DFT results

Crystal	System	Method	Remark	Result
atomic Cl adsorbed on Al-terminated Ni2Al3(10-11)	-	optB88-vdW//rev-vdW-DF2	the same calculation in rev-vdW-DF2 missed its lab check	adsorbate binding energy (negative = attractive) -4.35 eV; E_f (vs. HCl(g), H2(g)) -2.15 eV
SiH2Cl2 adsorbed on Si-terminated CoSi2(111) precovered with 1.8 PF3 per nm²	1.12 nm² cell	rev-vdW-DF2	this method missed its lab check on clean surfaces	adsorbate binding energy (negative = attractive) -0.43 eV; change in adsorption energy relative to the clean surface (positive = weaker binding) -0.07 eV